First-principles data

DFT (PBEsol) gives SnPbGe2Se2S2 in P1 a mean distance from Pb to its 6 nearest neighbours of 2.962 Å.